transition-state theory on RPBE//r2SCAN+rVV10 gives the reaction Y-O-H* + GaMe3 → Y-O-GaMe2* + CH4 (next cycle's ligand exchange; following O-H* + YCp3 → O-Y(C5H5)2* + CpH and then O-Y(C5H5)2* + H2O → O-Y(C5H5)(OH)* + CpH and then O-Y(C5H5)(OH)* + H2O → O-Y(OH)2* + CpH; the grafted Y is bonded to three O and one OH of the surface) on α-cristobalite SiO2(101) surface with 4.9 single silanol groups/nm² (1.63 nm² cell) (remark: r2SCAN+rVV10 missed its lab check on barriers; a surface group had already gained or lost an atom, unlike in the equation; the starting fragment isn't quite the equation's) a log10 of the rate constant of crossing the barrier in s⁻¹ (from the adsorbed state, 400 °C) of 5.4.
r2SCAN on HSE06 geometries gives a S–Cu defect pair (S_O–Cu_i) in m-HfO2 (charge +2, spin 1/2, on the O site with 3 Hf at a mean 2.08 Å, about C1 symmetry) a net spin on all the Cu atoms of 0.49 electrons, a net spin on all the Hf atoms of -0.01 electrons, a net spin on all the O atoms of 0.36 electrons and a net spin on all the S atoms of 0.16 electrons.